Calculated properties

r²SCAN gives Cr4AgZnSe8 (F-43m) a density of states within about 0.4 eV of the Fermi level of 0.306 states/eV per atom, a spin polarisation near the Fermi level of 48.84 % and a largest spin moment on one atom of 3.029 μB.